Calculated properties

gaseous Te(OH)(OtBu), name: (tert-butoxo)(hydroxo)tellurium by CCSD(T)//ωB97X-D3(BJ) (remark: not checked against measurements) -> IP_vert 8.10 eV, adiabatic ionization potential 7.84 eV, EA_adiab 1.04 eV, VDE of the anion 2.71 eV
α-cristobalite SiO2(101) with 4.9 single silanols per nm², band of the Si-O stretch of OH bonded to La and Si (one mode per cell) at the reacting site after the step La-O-H* + Hf(NMe2)4 → La-O-Hf(NMe2)3* + HNMe2 (earlier: LaCp3 binds at O-H and loses Cp as CpH, then H2O replaces the grafted group's Cp with OH, releasing CpH (twice)), 1.6 nm² cell by r2SCAN+rVV10 (remark: not checked against measurements; other bonds also changed, which the equation doesn't show; the product may have lower forms) -> IR intensity per cell from the dynamic dipole normal to the surface 17 km/mol